Within HSE06 ΔSCF on r²SCAN+rVV10 geometries, a surface In atom (bonded to 5 O, and to N of the adsorbate; 1.3 Å below the adsorbate-free surface's top heavy atom; one of 2 alike) beside the adsorbed product of the step OH* + NH3 → NH2* + H2O on In$_2$O$_3$(111) (bixbyite, hydroxylated, bridging OH: 3.4 nm⁻²) (adsorbed at a surface density of 0.56 × 10¹⁴ per cm²) (remark: its calibration, in a metal, may not carry over; the product may have lower forms) is found to have a core-level In 3d5/2 binding energy (from the vacuum level of the adsorbate-free surface, calibrated to one measured line) of 448.39 eV.